We ran TASK on O vacancy with 2 added H atoms near the amorphous Al2O3/amorphous InGa3Zn2O8 interface (0.4 Å into the a-Al2O3 from interface 2) (remark: one site in one model; includes a wider rearrangement of the stack; the same calculation in HSE06 missed its lab check) and found that its Fermi level above the amorphous InGa3Zn2O8 VBM at which charge states +2 and 0 have equal formation energy is 2.54 eV.

We ran r²SCAN on defect complex of an oxygen vacancy and an added nitrogen atom near the a-HfO2/a-InGa3Zn2O8 heterointerface (5.8 Å into the a-HfO2 from interface 1) (remark: one site in one model; one charge is only metastable; includes a wider rearrangement of the stack; the same calculation in HSE06 missed its lab check) and found that its Fermi level above the amorphous InGa3Zn2O8 VBM at which charge states +2 and +1 have equal formation energy is 2.08 eV and its Fermi level above the amorphous InGa3Zn2O8 VBM at which charge states +2 and -1 have equal formation energy is 1.73 eV.